a-SiO2 surface with an areal OH density of 4.1 × 10¹⁴ cm⁻², reaction O-H* + O-Y(MeCp)2* → (O)2Y(MeCp)* + MeCpH (later ligand exchange; following O-H* + Y(MeCp)3 → O-Y(MeCp)2* + MeCpH; the grafted Y is bonded to one O and one OH of the surface), simulation box cross-sectional area: 1.45 nm2
functional: rev-vdW-DF2//r²SCAN+rVV10
remark: r2SCAN+rVV10 missed its lab check on barriers; one patch of a glass that a learned potential made; the path ends above the lowest product, and the step's own rise may be far lower
overall barrier (largest rise from any state to a later one, desorption included): 1.81 eV